DFT results

* α-cristobalite SiO2(101) with 4.9 single silanols per nm², reaction O-H* + TiI4 → O-TiI3* + HI (first ligand exchange), 1.63 nm² cell: transition-state theory on RPBE//r2SCAN+rVV10 (remark: r2SCAN+rVV10 missed its lab check on barriers) log10 of the gas-surface reaction rate per available site (s⁻¹) at a reactant partial pressure of 1 Torr and 100 °C -17.6, log10 of the gas-surface reaction rate per available site (s⁻¹) at a reactant partial pressure of 1 Torr and 200 °C -14.1, log10 of the gas-surface reaction rate per available site (s⁻¹) at a reactant partial pressure of 1 Torr and 300 °C -11.8, log10 of the gas-surface reaction rate per available site (s⁻¹) at a reactant partial pressure of 1 Torr and 400 °C -10.2
* bare 4H-SiC(11-20), etch step CH3F(g) → CH3 (on 1 Si) + F (on 1 Si) (CH3F breaking its C-F bond), 1.07 nm² cell: transition-state theory on r2SCAN+rVV10 (remark: not checked against measurements; a lower path may exist; a spin crossing wasn't calculated) base-10 logarithm of the forward rate per unoccupied site in s⁻¹, from the gas at 1 Torr, 250 °C 4.6, base-10 logarithm of the forward rate per unoccupied site in s⁻¹, from the gas at 1 Torr, 600 °C 4.2, common logarithm of the elementary-step rate constant in s⁻¹ at 25 °C, referenced to the adsorbed state 4.4, common logarithm of the elementary-step rate constant in s⁻¹ at 250 °C, referenced to the adsorbed state 8.4, common logarithm of the elementary-step rate constant in s⁻¹ at 600 °C, referenced to the adsorbed state 10.6
* amorphous HfO2 with 6.7 OH/nm², reaction O-[C3H9Si]* + HfCpCl3 → O-Hf(C5H5)Cl2* + [C3H9Si]Cl (HfCpCl3 = trichloro(cyclopentadienyl)hafnium) at a full inhibitor layer of (dimethylamino)trimethylsilane (bound by SiMe3(NMe2) + H* → SiC3H9* + C2H7N; 2.5 per nm²), less one molecule per cell,, 1.19 nm² cell, gas at 10 Pa: transition-state theory on ωB97M-V//r2SCAN+rVV10 (remark: not checked against measurements; one patch of a glass that a learned potential made; with estimated vibrations) log10(net TOF / s⁻¹) at 150 °C, without competing reactions -15.6, log10(net TOF / s⁻¹) at 250 °C, without competing reactions -11.0, log10(net TOF / s⁻¹) at 350 °C, without competing reactions -9.7
* clean TiN(100), inhibitor layer of isopropanol (bound by iPrOH → C3H7O* + ½ H2), 1.78 nm² cell: optB88-vdW//r2SCAN+rVV10 (remark: r2SCAN+rVV10 missed its lab check on layers' densities and losses; its electronic state is in doubt) differential reaction energy per molecule between coverages of 3.4 and 3.9 nm⁻² -1.65 eV, differential reaction energy per molecule between coverages of 3.9 and 4.5 nm⁻² -1.52 eV, differential reaction energy per molecule between coverages of 4.5 and 5 nm⁻² -1.16 eV, differential reaction energy per molecule between coverages of 5 and 5.6 nm⁻² 0.13 eV
* Mo vacancy on Mo/Si-terminated A15 Mo3Si(100), ideal cut, lowest-energy termination: DFT-PBEsol (remark: the same calculation in r2SCAN missed its lab check on pure metals' adatoms) migration barrier E_m along the faster of two orthogonal in-plane axes 1.53 eV, activation energy of diffusion, formation plus migration (along the faster of two perpendicular surface axes, stoichiometric crystal at 300 °C) 2.51 eV, migration energy along the slower of two perpendicular surface directions 2.95 eV, activation energy of diffusion, formation plus migration (along the slower of two perpendicular surface axes, stoichiometric crystal at 300 °C) 3.93 eV
* the reaction SiI2N(CH3)2* → SiIN(CH3)2* + I* on Si-terminated TaSi2(10-12): harmonic transition-state theory on r2SCAN+rVV10//rev-vdW-DF2 (remark: the same calculation in rev-vdW-DF2 missed its lab check on barriers; the surface itself rearranges) 300 °C reverse rate constant per site at unit coverages, log10(k/s⁻¹) 2.5
* Ta6Zn7 (R-3m, #166), r2SCAN structure: DFT-r2SCAN (ρ₀λ)_a, constant mean free path 36.8 ×10⁻¹⁶ Ω m², resistivity–mean free path product for transport along c, constant-λ approximation 22.1 ×10⁻¹⁶ Ω m², ρ_0λ from the directionally averaged conductivity in the constant-mean-free-path approximation 30.1 ×10⁻¹⁶ Ω m²
* the reaction CH3CHCH2* → CH2CHCH2* + H* on Mo(110): rev-vdW-DF2 (remark: this method missed its lab check) E_a from the adsorbed reactant 0.32 eV, E_TS − E(gas-phase reactant) -1.42 eV
* reaction Ru(C6H6)(chd)* → Ru(cyclo[CCHCHCHCHCH])(chd)* + H* on Ru(0001) precovered with 2.5 CN per nm², 1.59 nm² cell, chd: 1,3-cyclohexadiene: optB88-vdW//rev-vdW-DF2 (remark: the same calculation in rev-vdW-DF2 missed its lab check on clean surfaces' barriers; any barrier to entering the layer is left out) E_TS − E(gas-phase reactant) -1.27 eV
* rutile-phase TiO2 containing 2 Ga in place of Ti and 1 vacant O site per 8 formula units, lowest arrangement found, (101) film clamped to the lattice of RuO2, space group P1, the ideal rutile cell's axes, single domain at 0 K and fixed strain: DFT-PBEsol (remark: the same calculation in r2SCAN+rVV10 missed its lab check; for one orientation of the dopants; r2SCAN+rVV10 missed a lab check of how strain shifts anatase's soft mode; undoped rutile TiO2 comes out much too soft) induced OOP polarization at 1 MV/cm (dielectrically softer sense) 8.24 μC cm⁻², ESD (1 MV/cm, field normal to film, softer sense) 4.23 J/cm³
* Al(C2H5)I2 on Al-terminated γ-TiAl(110): r2SCAN+rVV10//rev-vdW-DF2 (remark: the same calculation in rev-vdW-DF2 missed its lab check; some starts fell apart, so it may be short-lived; the slab's lower magnetic state isn't used) adsorption energy E_ads (negative = bound) -2.09 eV, formation energy relative to Al(s), CH4(g), HI(g) and H2(g) -2.55 eV
* amorphous InGaZnO4 with a low mass density of 5.53 g cm⁻³, Zn atom (bonded to 4 O at 1.92 to 1.98 Å), defect-free, quenched sample 2: DFT-r2SCAN (remark: such values missed their lab check; a learned potential made the glass) ⁶⁷Zn C_Q -5.3 MHz, EFG tensor asymmetry 0.37
* hydroxylated monoclinic ZrO2(-111), with 4.5 bridging OH per nm², reaction [C4H10O3P]H* + MoCl5 → [C4H10O3P]MoCl4* + HCl at a full inhibitor layer of butylphosphonic acid (bound by BuPO3H2 + OH* → PC4H10O3* + H2O; 4.5 per nm²), less one molecule per cell,, 1.33 nm² cell: r2SCAN+rVV10 (remark: not checked against measurements; an unconfirmed saddle; the reference layer relaxed to a lower form) E_TS relative to the separated reactants 0.25 eV, activation barrier relative to the adsorbed state 0.94 eV
* H2O impurity (one molecule, intact or as two OH) in amorphous 5:1:3 In-Ga-Zn oxide, Fermi level at the conduction band minimum, against water vapour: HSE06 (relaxed in HSE06) (remark: a learned potential made the glass; not checked against measurements, and a related check on crystals missed; without dispersion) standard deviation over sites beside voids of the formation energy (charge 0, as two hydroxyls) 0.33 eV, standard deviation over sites beside voids of the formation energy (charge 0, as a whole molecule) 0.29 eV
* reaction SiCl2OC(CH3)(CHC(CH3)(O))* → SiClOC(CH3)(CHC(CH3)(O))* + Cl* on Ni/Si-terminated NiSi(010) (axes b < a < c): harmonic transition-state theory on r2SCAN+rVV10//rev-vdW-DF2 (remark: the same calculation in rev-vdW-DF2 missed its lab check on barriers) log10 of the rate constant of the forward reaction in s⁻¹ at 200 °C 12.8, log10 of the rate constant of the forward reaction in s⁻¹ at 300 °C 12.7, log10 of the rate constant of the forward reaction in s⁻¹ at 400 °C 12.7, 300 °C reverse rate constant per site at unit coverages, log10(k/s⁻¹) 4.5
* rhombohedral (R3m) InGaZnO4 in which 6.25% of the In is replaced by Sn ([Sn] = 7.7×10²⁰ cm⁻³), crystal with Ga and Zn in separate layers, periodic array of neutral dopants, at the undoped r2SCAN lattice, no spin-orbit coupling: DFT-r2SCAN (remark: not checked against measurements) rigid-band Fermi level above the CBM of the pristine host at the same electron density 1.000 eV, rigid-band density of states at the Fermi level of the undoped host at the same electron concentration 1.5e+21 per eV per cm³
* SrTiO3 (perovskite), (110) film clamped to the lattice of SrVO3, space group Imm2, pseudocubic axes a ≤ b: DFT-PBEsol (remark: the same calculation in r2SCAN+rVV10 missed its lab check; functionals disagree on whether it's polar; the cell is polar, so this may be a frozen ferroelectric's response; r2SCAN+rVV10 missed a lab check of how strain shifts anatase's soft mode; omits the quantum motion that keeps real SrTiO3 non-polar) soft phonon frequency for polarization along a 54 cm-1, soft phonon frequency for polarization along b 54 cm-1, frequency of the soft mode polarized along c 137 cm-1, proportion of the ionic dielectric response along a arising from the soft phonon 0.35, ratio of the soft-mode dielectric strength to the ionic permittivity along b 0.35, soft-mode fraction of the ionic dielectric tensor component ε_ion,cc 0.80
* clean IrO2(110), etch step CHF3(g) → CHF (on 1 O) + 2 F (each on 1 Ir) (CHF3 breaking its C-F bond), 1.20 nm² cell: RPBE//r2SCAN+rVV10 (remark: not checked against measurements; its electronic state is in doubt) reaction energy from the separated reactants to the product -1.35 eV
* Mn at the coincidence interface of Mo(110) with Ti-terminated TiN(111), one solute atom per 0.98 nm², matched at 14:13 surface cells, rotated by 0.8°, TiN strained by 0.2% and -2.7%: DFT-r2SCAN (remark: this method missed its lab check; an idealized interface, with no sites tried inside the TiN) Rice-Wang change in cleavage work per impurity atom (negative when embrittling), impurity left on the TiN side of the cleaved interface 0.23 eV, ΔW_sep (solute on the TiN fracture surface) 0.04 J/m^2
* V_O in a-Ga-Zn-O (Ga:Zn = 1:5), mean over sites: DD-PBE0 + transition-state theory with r2SCAN prefactors (remark: a learned potential made the glass; not checked against measurements) log10(k/s⁻¹) for the lowest-barrier vacancy jump at 100 °C, q = +2 2.1, log10(k/s⁻¹) for the lowest-barrier vacancy jump at 250 °C, q = +2 5.3, log10(k/s⁻¹) for the lowest-barrier vacancy jump at 400 °C, q = +2 7.0
* the gas-phase ligand exchange Zn(CH3)2 + BH3 → ZnH(CH3) + BH2CH3: PW6B95-D3(BJ)//ωB97X-D3(BJ) (remark: not checked against measurements) Δ_rH(298 K) -29.5 kJ mol⁻¹
* tetragonal (P42/nmc) Hf0.5Zr0.5O2 with Y on 6.25% of the cation sites and Ta on 6.25% of the cation sites, stress-free, one quasi-random Hf14Zr14Y2Ta2O64 cell: DFT-PBEsol (remark: the same calculation in r2SCAN+rVV10 missed its lab check; linear only in small fields) direction-averaged clamped-strain static permittivity 60.0, smallest principal static relative permittivity, strain-clamped 21.6, ε_2^S (static, ε_1^S ≤ ε_2^S ≤ ε_3^S, principal values) 68.9, highest principal static k value at fixed strain 89.4
* the reaction CCHCHC* → CCHCC* + H* on Rh(211): harmonic transition-state theory on optB88-vdW//rev-vdW-DF2 (remark: the same calculation in rev-vdW-DF2 missed its lab check on barriers) log10 of the rate constant of the forward reaction in s⁻¹ at 200 °C 1.6, log10 of the rate constant of the forward reaction in s⁻¹ at 300 °C 3.7, log10 of the rate constant of the forward reaction in s⁻¹ at 400 °C 5.2, 300 °C reverse rate constant per site at unit coverages, log10(k/s⁻¹) 7.7
* an isolated pair of neutral Cr and Ge atoms, lowest electronic state found, spin-unrestricted: scalar-relativistic MP2 (remark: unlike r2SCAN's) N↑ − N↓ at 1.1 Å separation 0.00, N↑ − N↓ at 1.2 Å separation 2, N↑ − N↓ at 2.2 Å separation 8